Simulation summary

In experiments on OsBe2 (P63/mmc), the band gap is 0 eV (a metal, no gap). Within r2SCAN meta-GGA, OsBe2 (Fd-3m) is found to have a calculated bandgap of 0.00 eV. Within HSE06 hybrid DFT, BeInI4 (P222) is found to have a calculated bandgap of 2.92 eV.